Simulation summary

Q: What does HSE06 give for B on Si's site next to interstitial Mn in diamond cubic Si in Fd-3m (charge +1, spin 5/2, about C3v symmetry, nucleus: Si with 1 B at 2.18 Å, 3 Si at 2.37 to 2.48 Å and 1 Mn at 2.60 Å, 2.6 Å from the atom with the most spin, mean of 3 alike) (remark: the isotropic part lacks core polarization)?
A: The isotropic ²⁹Si hyperfine coupling a is -2.71 MHz and the axial ²⁹Si hyperfine coupling b (A∥ = a + 2b) is -1.48 MHz.

Task: estimate the rev-vdW-DF2//r2SCAN+rVV10 result for W(NtBu)2(NMe2)2 adsorbed on hydroxylated hexagonal La2O3(0001), with 10.0 OH per nm² (coverage 0.83 per nm², intact) (remark: not checked against measurements; one of several forms of this termination; the surface is metastable, as it has a lower form; a bond of the surface opens).
Answer: adsorption energy (negative if bound) -1.07 eV

Q: What does RPBE//r2SCAN+rVV10 give for the reaction Mo(C6H6)2 → C12H11Mo* + H* (by C-H scission) on clean C54-TiSi2(001) surface (1.57 nm² cell) (remark: r2SCAN+rVV10 missed its lab check on barriers; a structure isn't fully relaxed; the saddle may be that of another motion; the slab has a lower form)?
A: The transition-state energy (relative to the separated reactants) is 1.97 eV.

Task: estimate the PBE0-D3(BJ)//ωB97X-D3(BJ) result for e + MgClBr → Br + MgCl+ + 2e (dissociative ionization, gas phase) (remark: not checked against measurements).
Answer: thermochemical threshold energy at 0 K 11.84 eV

Q: What does ωB97M-V without VV10//ωB97X-D3(BJ) give for gaseous Zn(OiPr) (name: isopropoxozinc) (remark: not checked against measurements)?
A: The mean static electronic polarizability is 11.5 Å³.

Task: estimate the PBE0-D3(BJ)//ωB97X-D3(BJ) result for the reactant complex of the gas-phase abstraction Rh(Me-amd)(CO)2 + H → Rh(CH3NC(CH3)NCH2)(CO)2 + H2 (doublet; Me-amd: N,N'-dimethylacetamidinate) (remark: not checked against measurements).
Answer: enthalpy at 298 K relative to the separated reactants -107.3 kJ/mol

Q: What does scalar-relativistic r2SCAN give for a neutral Co atom interacting with a neutral Lu atom in vacuum (lowest electronic state found, classical scattering by the repulsive part of the potential, Lu striking Co at rest, by laboratory energy) (remark: not checked against measurements)?
A: The nuclear stopping cross section (at 397 eV) is 570 eV Å², the nuclear stopping cross section (at 1191 eV) is 1140 eV Å², the nuclear stopping cross section (at 3969 eV) is 2260 eV Å² and the nuclear stopping cross section (at 11907 eV) is 3780 eV Å².

Q: What does r2SCAN with HSE06 band edges give for Sn incorporated on the Nb sublattice in B-niobium(V) oxide (remark: this method missed its lab check)?
A: The highest stable charge is 1 e and the lowest stable charge is -1 e.

Task: estimate the DD-PBE0 result for interstitial N2 in amorphous In-Zn-O (In:Zn = 5:1) (at a site beside a void where it rests at charge 0 as an N2 molecule, with N bonded to In at 2.63 Å, and N bonded to In at 2.62 Å, Fermi level at the conduction band minimum, against N2 gas) (remark: a learned potential made the glass; not checked against measurements; without dispersion; one site in one model).
Answer: formation energy (charge 0) 1.87 eV

Task: estimate the LDA result for anatase TiO2 with 1 Te for Ti in 16 formula units (stress-free, space group P-4m2) (remark: not checked against measurements; functionals give different space groups).
Answer: theoretical band gap 0.56 eV

Q: What does r2SCAN give for the intrinsic stacking fault (ISF) on (111) in gallium phosphide in F-43m, No. 216 (with 2×10²⁰ free holes per cm³)?
A: The expansion normal to the fault is 0.046 Å.

Q: What does HSE06 give for C on O's site next to Ge on Si's site in α-quartz SiO2 in P3221 (charge 0, spin 1, about C1 symmetry, nucleus: O with 1 Si at 1.60 Å and 1 Ge at 1.74 Å, 2.93 Å from the atom with the most spin)?
A: The isotropic ¹⁷O hyperfine coupling a is -4.98 MHz, the axial ¹⁷O hyperfine coupling b (A∥ = a + 2b) is -1.33 MHz, the quadrupole coupling eQVzz/h of ¹⁷O is -6.16 MHz, the field-gradient asymmetry η is 0.43, the net spin on the atom (in its Voronoi cell) is 0.016 electrons and the net s spin on the atom (in its PAW sphere) is 0.001 electrons.

Task: estimate the ωB97X-D3(BJ) result for gaseous Al(iBu)2⁺ (singlet, cation of: diisobutylaluminium).
Answer: Hirshfeld charge on the Al atom 0.66 e and Hirshfeld charge on each isobutyl ligand 0.17 e

Q: What does r2SCAN+rVV10 give for a gain peak (mostly the symmetric C-H stretch of CH3 bonded to N; the higher in wavenumber of 2 such) in the infrared difference spectrum (after less before, reacting groups only, field normal to the surface, 20 cm-1 line width) of the step O-H* + SiMe2(NMe2)2 → O-SiMe2(NMe2)* + HNMe2 on hydroxylated monoclinic HfO2(-111), with 2.3 terminal OH and 2.3 bridging OH per nm² (1.3 nm² cell) (remark: not checked against measurements; the product may have lower forms)?
A: The infrared intensity gained (per cell, as that of one line of the same height) is 23 km/mol.

Q: What does r2SCAN on PBEsol geometries give for tungsten replacing iridium at the pure edge (1/2)⟨110⟩ dislocation in iridium in Fm-3m, No. 225 (Burgers vector 1/2⟨110⟩, line along ⟨112⟩, glide plane (111), one defect per 9.4 Å of line) (remark: this method missed its lab check in other metals)?
A: The binding energy to the dislocation (positive if they attract) is 0.46 eV.

Task: estimate the B2GP-PLYP-D3(BJ)//ωB97X-D3(BJ) result for the gas-phase dissociative electron attachment e⁻ + Si(OMe)3(O2CH) → Si(OMe)2(O2CH)⁻ (rearranged) + OCH3 (remark: not checked against measurements).
Answer: thermochemical threshold energy at 0 K 3.35 eV